Mg3BeS4 (P-43m) | HSEsol | calculated band gap 4.55 eV